Calculated properties

Compound, Case, Theory, Remark, E_pot relative to the resting slab plus the isolated projectile [eV]
"F/Si(100)-(2×1) (two F per dimer, one on each atom)", "one impact of a neutral 35 eV Ar atom, incident along the normal, on a line that passes 1.31 Å from Si 2.5 Å below the top and 0.63 Å from Si 3.9 Å below the top, slab at 0 K, at the moment of the greatest force on the projectile", PBEsol on r2SCAN geometries, "not checked against measurements; one trajectory, not a mean", 17.20
clean W(100), "one impact of a neutral 8 eV He atom, incident along the normal, on a line that passes 1.86 Å from W at the top and 1.91 Å from W at the top, slab at 0 K, at the moment of the greatest force on the projectile", r2SCAN, "not checked against measurements; one trajectory, not a mean", 6.58